Calculated properties

Q: What does RPBE on r²SCAN geometries give for Zn migration by the vacancy mechanism in OsAl (Pm-3m) (on Os's site, paired with a vacancy of Os, rich limits set by the pure elements or spontaneous vacancies, ignoring other compounds) (remark: the same calculation in r2SCAN missed its lab check; an upper bound; diffusion in real samples may be far faster)?
A: The activation energy of diffusion with equilibrium vacancies, Os-rich is 3.88 eV and the activation energy of diffusion with equilibrium vacancies, Al-rich is 3.15 eV.

Task: estimate the r²SCAN result for vacancy-mediated migration of iridium in orthorhombic RhSi (rhodium silicide) (Pnma, no. 62) (substitutional on the Rh site, paired with a Rh vacancy, b < a < c setting, chemical potentials limited by the elemental phases or spontaneous vacancy formation, competing compounds neglected) (remark: this method missed its lab check; diffusion in real samples may be far faster).
Answer: activation energy of diffusion with equilibrium vacancies, Rh-rich 5.88 eV and activation energy of diffusion with equilibrium vacancies, Si-rich 4.19 eV

Task: estimate the RPBE on r²SCAN geometries result for vacancy-mediated migration of iridium in trigonal Ni-Al compound Ni2Al3 (P-3m1, no. 164) (substitutional on the Al site, paired with an Al vacancy, chemical potentials limited by the elemental phases or spontaneous vacancy formation, competing compounds neglected) (remark: the same calculation in r2SCAN missed its lab check; diffusion in real samples may be far faster).
Answer: activation energy of diffusion with equilibrium vacancies, Ni-rich 2.78 eV and activation energy of diffusion with equilibrium vacancies, Al-rich 3.77 eV

Task: estimate the PBEsol on r²SCAN geometries result for vacancy-mediated migration of palladium in cubic Ru-Ti compound RuTi (Pm-3m, no. 221) (substitutional on the Ti site, paired with a Ti vacancy, chemical potentials limited by the elemental phases or spontaneous vacancy formation, competing compounds neglected) (remark: the same calculation in r2SCAN missed its lab check; may not be converged with the cell's size; an upper bound; diffusion in real samples may be far faster).
Answer: activation energy of diffusion with equilibrium vacancies, Ru-rich 5.22 eV and activation energy of diffusion with equilibrium vacancies, Ti-rich 6.73 eV

Q: What does RPBE on r²SCAN geometries give for vacancy-mediated migration of gold in hexagonal TaN (tantalum nitride) (P-62m, no. 189) (substitutional on the Ta site, paired with a Ta vacancy, chemical potentials limited by the elemental phases or spontaneous vacancy formation, competing compounds neglected) (remark: the same calculation in r2SCAN missed its lab check; may not be converged with the cell's size; diffusion in real samples may be far faster)?
A: The activation energy of diffusion with equilibrium vacancies, Ta-rich is 5.82 eV and the activation energy of diffusion with equilibrium vacancies, N-rich is 3.85 eV.

Task: estimate the PBEsol on r²SCAN geometries result for Zr migration by the vacancy mechanism in V2N (P-31m) (on V's site, paired with a vacancy of V, rich limits set by the pure elements or spontaneous vacancies, ignoring other compounds) (remark: the same calculation in r2SCAN missed its lab check; diffusion in real samples may be far faster).
Answer: activation energy of diffusion with equilibrium vacancies, V-rich 5.39 eV and activation energy of diffusion with equilibrium vacancies, N-rich 3.71 eV